TaNb<sub>2</sub>, (001)-oriented slab, about 10 Å thick, with vanadium in place of the outermost niobium / LDA / density of states within about 0.2 eV of the Fermi level: 1.285 states/eV per atom
ordered Ta<sub>3</sub>W<sub>0.5</sub>Mo<sub>0.5</sub>(1 0 0) slab in I4/mmm, No. 139, film thickness 6.9 Å / PBEsol / density of states within about 0.2 eV of the Fermi level: 1.178 states/eV per atom
HfTiCu(1 0 1) slab in P4/mmm, No. 123, film thickness 11.7 Å / PBEsol / density of states within about 0.2 eV of the Fermi level: 0.867 states/eV per atom
TiCu<sub>8</sub> in I4/mmm, No. 139 / OFR2 / density of states within about 0.2 eV of the Fermi level: 0.697 states/eV per atom
ScCu<sub>2</sub>Si in Cmcm, No. 63 / BEEF-vdW / density of states within about 0.2 eV of the Fermi level: 0.431 states/eV per atom
Ag<sub>9</sub>Cu in C2/m, No. 12 / HSE06 / density of states within about 0.2 eV of the Fermi level: 0.232 states/eV per atom
Sc6RhAs2 in P-62m, (10-10) surface, 6.3 Å film / r2SCAN / density of states within about 0.2 eV of the Fermi level: 0.953 states/eV per atom
PdAu2Sn2 in C2/c, (001) surface, 6.6 Å film / r2SCAN (remark: doubtful) / density of states within about 0.2 eV of the Fermi level: 0.357 states/eV per atom
RhIn<sub>2</sub>(10-10) slab in P-62m, No. 189, film thickness 6.4 Å / r2SCAN (remark: doubtful) / density of states within about 0.2 eV of the Fermi level: 0.677 states/eV per atom
Ti<sub>2</sub>Cr<sub>2</sub>C<sub>3</sub>N(11-20) slab in R-3m, No. 166, film thickness 4.4 Å / PBEsol / density of states within about 0.2 eV of the Fermi level: 0.726 states/eV per atom
TiWN in I41md, (110) surface, 6.0 Å film / rev-vdW-DF2 / density of states within about 0.2 eV of the Fermi level: 0.844 states/eV per atom
Sc3PdAg2 in P4/mmm, (110) surface, 9.4 Å film / HISS / density of states within about 0.2 eV of the Fermi level: 0.664 states/eV per atom